First-principles data

Q: What does r2SCAN+rVV10 give for MnSeS (R3m)?
A: The V/N is 19.9 A^3/atom.